Calculated properties

Crystal	Symmetry	System	Functional	Result
Al₃Se₂S	-	2D form	DFT (PBE)	mean nearest-neighbour (NN) spacing 2.401 angstrom; geometric thickness (center to center of the outermost atoms) 5.027 angstrom; a-axis length 3.711 angstrom; b-axis length 19.26 angstrom; mean Al–neighbor distance (4 nearest neighbors) 2.466 angstrom
TaSi₃C₄(112̄0) surface	P3m1, no. 156	7.8-Å-thick slab	DFT (PBEsol)	mean nearest-neighbour (NN) spacing 1.866 angstrom; separation of the film's two opposite outermost atomic planes 6.650 angstrom; shortest interatomic distance 1.770 angstrom
Si3C2Ge	I-4m2	(100) surface, 4.9 Å film	DFT (PBEsol)	mean nearest-neighbour (NN) spacing 1.954 angstrom; separation of the film's two opposite outermost atomic planes 4.689 angstrom; shortest interatomic distance 1.827 angstrom
MnCoSn(112̄0) surface	P6₃/mmc, no. 194	4.3-Å-thick slab	DFT (PBEsol)	mean nearest-neighbour (NN) spacing 2.506 angstrom; separation of the film's two opposite outermost atomic planes 3.144 angstrom; shortest interatomic distance 2.478 angstrom